First-principles data

Calculations on ordered InSb0.75As0.25 (I-42m) with r2SCAN+rVV10 yield a free path beyond which half of the heat is carried at 300 K by the Boltzmann equation in r2SCAN of 295.2 nm and a share of the heat-carrying phonons' scattering that is by four-phonon collisions at 300 K by the Boltzmann equation in r2SCAN of 19.0 %.
With r2SCAN, we obtain for EuIr4In2Ge4 (I-42m) a free path beyond which half of the heat is carried at 300 K by the Boltzmann equation in r2SCAN of 57.0 nm and a share of the heat-carrying phonons' scattering that is by four-phonon collisions at 300 K by the Boltzmann equation in r2SCAN of 4.4 %.
Calculations on La2InTe (Cmcm) with r2SCAN yield a free path beyond which half of the heat is carried at 300 K by the Boltzmann equation in r2SCAN of 29.5 nm and a share of the heat-carrying phonons' scattering that is by four-phonon collisions at 300 K by the Boltzmann equation in r2SCAN of 14.6 %.
Calculations on ScInTe3 (Cmc21) with r2SCAN+rVV10 yield a free path beyond which half of the heat is carried at 300 K by the Boltzmann equation in r2SCAN of 52.7 nm.